According to MS-PBEl, SrCaZrPbO₆ (#146) (remark: doubtful) has a hole eff. mass (directional harmonic avg.) of 1.956 mₑ.
According to rev-vdW-DF2, Ruddlesden-Popper barium orthostannate (#139) (+1.6% equibiaxial strain in (001), other strain components zero) has an energy relative to the unstrained structure of 5.644 meV/atom and a mean in-plane stress (negative in compression) of 3.555 GPa.
At the DFT (r2SCAN) level, SrIrSi (P4/nmm) shows a computed energy gap of 0.0 eV.
According to DFT (r2SCAN), ordered Sc₀.₆Al₀.₄N (#71) has a transverse sound velocity v_t of the polycrystalline aggregate of 6.249 km/s and an elastic-constant Debye temperature T_D of 947.5 K.
According to DFT (r2SCAN), Ag2ZnSiS4 (I-4) (+1.6% uniaxial strain along [110]) (remark: without LO-TO splitting) has a highest-frequency Γ mode without LO–TO splitting of 497 cm^-1.
According to mBEEF, BaIrNiCu (#160) (biaxial ε_∥ = +0.8%, (0001) plane) has a computed energy gap of 0.0 eV.
According to r2SCAN+D3(BJ)-ATM, BeHg3S4 (I-42m) has a formation energy per atom of -0.5 eV per atom.
According to DFT-PBEsol, NaLaHfO₄ (#129) has a min. optical phonon freq. at Γ (imag. as negative) of -66.43 cm^-1, an average high-frequency dielectric constant of 4.018, a n_avg (long-wavelength limit, mean over directions) of 2.005 and an extraordinary minus ordinary refractive index of -0.048.
According to MACE-MPA-0 (machine-learned potential), TiTe (titanium monotelluride) (#187) has a formation energy per atom of -0.6 eV per atom.
At the LMBJ level, LuSbO₄ (#65) shows an average electron effective mass of 0.39 mₑ.
According to AM05, ZrPtGe (#216) (biaxial ε_∥ = -3%, (001) plane) has a computed minimum direct band gap of 1.754 eV.
According to hybrid DFT (HSE06), CdZn₃Hg₂S₅Se (#8) (in the unit cell of MgZn₃Hg₂S₅Se) has a mean distance to the closest neighbouring atom of 2.419 Å and an average distance from the Cd site to its 4 nearest neighbors of 2.555 Å.